DFT (r2SCAN) predicts that Nb3Sb (I-42m) has a degree of elongation of the equilibrium particle shape of 1.1, a flatness of the Wulff construction of 1, a Wulff area fraction of the main facet family of 45 %, a mean specific surface energy of the Wulff polyhedron of 1.52 J/m^2, a formation energy at a particle size of 5 nm of 0.077 eV atom⁻¹ and a sphericity (Wulff construction) of 0.93.

DFT (r2SCAN) gives the (010) surface of Nb2B3 (Cmcm) a specific surface energy of 3.1 J/m^2.

DFT (r2SCAN) gives the (131) surface of Sc4GaS2 (Cmcm) a specific surface energy of 1.1 J/m^2.

r2SCAN with independent particles and HSE06's gap predicts that TiSn2O6 (P42/mnm) (gap: HSE06, wavelength: 589, thickness: 500) has a spread in the absorption edge across light polarizations of 0.33 eV, an abs. coeff. (589 nm) of 0.00 per μm, a photovoltaic efficiency limit for an absorber thickness of 500 nm of 0.0 %, an electronic contribution to the relative permittivity at the independent-particle level of 4.32 and a constringence of 27.1.